DFT results

Compound & Space group & System & Functional & Electronic density of states near the Fermi level (within about 0.4 eV) [states/eV per atom] \\
\hline
In$_{2}$AuTi & P4/mmm, no. 123 & Ga atom occupying an In lattice site (GaIn), 1 in 16 & GGA-PBEsol & 0.543 \\
discandium carbide & P$\bar{3}$m1, no. 164 & - & LDA & 0.838 \\